Calculated properties

Within r2SCAN+rVV10, ClO2F (P-1) is found to have a density of 2.36 g/cm³, an energy above competing phases of 6 meV/atom and a cohesive energy of 2.29 eV/atom.
Within r2SCAN+rVV10, TlBr (I41/a) is found to have a density of 7.32 g/cm³, an energy above competing phases of 39 meV/atom and a cohesive energy of 2.83 eV/atom. In the lab, TlBr (CsCl type, Pm-3m) shows a density of 7.56 g/cm³ and a cohesive energy of 2.389 eV per atom.
Within PBE, Ta$_{3}$IrB$_{6}$ (tantalum iridium boride) (Amm2, orthorhombic) is found to have a density of 13.43 g/cm³, a cohesive energy of 7.50 eV/atom and a states at Fermi level of 0.24 per eV per atom.
Within r2SCAN, La$_{2}$OsC$_{2}$ (lanthanum osmium carbide) (Pnma, orthorhombic) is found to have a density of 8.67 g/cm³, a cohesive energy of 6.58 eV/atom and a states at Fermi level of 0.47 per eV per atom.
Na$_{2}$IrSi$_{3}$ (sodium iridium silicide) (P6$_{3}$/mmc, hexagonal) was studied in PBE, where its density equals 5.52 g/cm³, its energy above competing phases equals 42 meV/atom, its cohesive energy equals 4.10 eV/atom and its states at Fermi level equals 0.32 per eV per atom.
Within r2SCAN, Li$_{5}$Mn$_{3}$P$_{4}$ (lithium manganese phosphide) (P-4m2, tetragonal) is found to have a density of 2.75 g/cm³, an energy above competing phases of 28 meV/atom, a cohesive energy of 3.32 eV/atom and a states at Fermi level of 0.16 per eV per atom.
La$_{6}$Ge$_{3}$I$_{5}$ (C2/m, monoclinic) was studied in PBE, where its density equals 5.34 g/cm³, its energy above competing phases equals -13 meV/atom, its cohesive energy equals 4.34 eV/atom and its states at Fermi level equals 0.25 per eV per atom.
K$_{6}$Mg$_{5}$C$_{8}$O$_{24}$ (R-3, rhombohedral) was studied in r2SCAN+rVV10, where its density equals 2.88 g/cm³, its energy above competing phases equals 34 meV/atom and its cohesive energy equals 5.47 eV/atom.